With HISS+SOC, we obtain for InGa3Al2Sb6 [Cm] a calculated bandgap energy of 0.95 eV.
Calculations on SrPbSn2O6 [R3] (+1.6% uniaxial strain along [0001], other dimensions held) with DFT-PBEsol yield a lowest optical-branch frequency at the BZ center (negative for an imaginary mode) of 86.69 1/cm, a mean high-frequency relative permittivity of 4.742, an isotropically averaged refractive index n(λ → ∞) of 2.178 and a n_e − n_o of -0.021.